First-principles data

formula, method, remark, result
dissociation of adsorbed MoO(CH3)Cl into adsorbed Mo(CH3)Cl and O on Mo(110), rev-vdW-DF2, -, "length of the breaking Mo-O bond in the transition state 2.75 angstrom; ν_imag of the transition state (magnitude, slab frozen) 11 1/cm; net QTAIM charge on the adsorbate in the transition state -1.37 e; ZPVE correction to the forward barrier height -0.01 eV"
dissociation of Mo(NH)(OH)* into Mo(NH)* and OH* on Mo/N-terminated β-Mo2N(001), rev-vdW-DF2, the program warned about an electronic state, "length of the breaking Mo-O bond in the transition state 3.10 angstrom; ν_imag of the transition state (magnitude, slab frozen) 147 1/cm; net QTAIM charge on the adsorbate in the transition state -0.89 e; ZPVE correction to the forward barrier height -0.04 eV"
"*MoOCl3 → *MoCl3 + *O on t-MoSi2(112) (tetragonal phase, Si-terminated)", rev-vdW-DF2, the saddle has no imaginary mode on a rigid slab; it probably has a faster way to split, length of the breaking Mo-O bond in the transition state 2.49 angstrom; net QTAIM charge on the adsorbate in the transition state -2.22 e; ZPVE correction to the forward barrier height -0.01 eV